The (110) facet of CsCl-type TiZn was studied in learned potential, on a structure that it relaxed and DFT didn't, where its E_ads(Cl) (MLIP relaxation and energy) equals -2.33 eV, its adsorption energy E_ads of OH (structure optimized and energy computed with a machine-learning interatomic potential) equals -1.98 eV and its adsorption energy difference E_ads(Cl) − E_ads(OH) from MLIP relaxations equals -0.35 eV. Within PET-MAD, on a structure that it relaxed and DFT didn't, the (10-14) surface of TiTaC2 (R-3m) is found to have an E_ads(Cl) (MLIP relaxation and energy) of -1.10 eV, an adsorption energy E_ads of OH (structure optimized and energy computed with a machine-learning interatomic potential) of -0.57 eV and an adsorption energy difference E_ads(Cl) − E_ads(OH) from MLIP relaxations of -0.53 eV. Within PET-MAD, on a structure that it relaxed and DFT didn't, the (0001) surface of Mg2Ti3CdC2 (P3m1) is found to have an E_ads(Cl) (MLIP relaxation and energy) of -1.86 eV, an adsorption energy E_ads of OH (structure optimized and energy computed with a machine-learning interatomic potential) of -1.76 eV and an adsorption energy difference E_ads(Cl) − E_ads(OH) from MLIP relaxations of -0.10 eV.